Simulation summary

Calculations on W2B (I4/mcm) (r2SCAN structure) with HSE06 + Boltzmann transport with a constant mean free path (remark: the same calculation in r2SCAN missed its lab check; the lattice has imaginary phonons at 295 K in one or more functionals) yield a single-band carrier concentration at 295 K from the absolute value of the mean R_H of 3.06 ×10²² cm⁻³ and a Hall mobility per nanometre of carrier mean free path (T = 295 K) of 2.27 cm2/V·s.